First-principles data

ordered MgBr1.5I0.5 (space group P3m1), under uniaxial strain of -1.5% in the [11-20] direction / PBE+D3(BJ) / lowest ω_opt(Γ) (< 0 if imaginary) 22.22 1/cm / average high-frequency dielectric constant 3.717
MgCl2 (space group Ibam) / DFT (PBEsol) / calculated lowest direct band-gap energy E_dir 4.816 eV [measured: MgCl2 (R-3m): band gap = 9.2 eV]
Al2ZnS4, isolated sheet / HSEsol (remark: doubtful) / work function φ 3.30 eV
V2ZnSe4 (space group Fd-3m) / DFT-LDA / magnetic moment per atom 0.56 Bohr magnetons per atom
ordered Hg0.5Zn0.5S (space group R3m), under biaxial strain of +1% in the (0001) plane / PET-OMat-S (machine-learned potential) / cell volume per atom 23.7 A^3/atom
MoSTe (space group R3m) / SCAN (remark: doubtful: it includes the strain energy of another functional's geometry) / formation energy per atom -0.57 eV atom⁻¹
SnGeTe2 (space group Pmn21) / optB88-vdW / cell volume per atom 32.6 A^3/atom
Ga9ScLu2 (space group P-3m1) / DFT (PBE) / formation energy per atom -0.47 eV atom⁻¹
YS2VO8 (space group Aem2) / PBE+U / magnetic moment per atom 0.00 Bohr magnetons per atom
NbMo3Se8 (space group P-6m2), on the lattice of NbMo3S8 / WC (remark: doubtful) / average DOS within approximately ±0.4 eV of the Fermi level 0.232 states/eV per atom
delafossite AlAgO2 (space group R-3m) / DFT (PBE) / lowest ω_opt(Γ) (< 0 if imaginary) 98.01 1/cm / average high-frequency dielectric constant 5.802 / n_avg (long-wavelength limit, mean over directions) 2.409 / extraordinary minus ordinary refractive index -0.087
NbNi9Al2 (space group P4/mmm), +1.5% uniaxial strain along [100], other dimensions held / WC (remark: doubtful) / average DOS within approximately ±0.4 eV of the Fermi level 0.512 states/eV per atom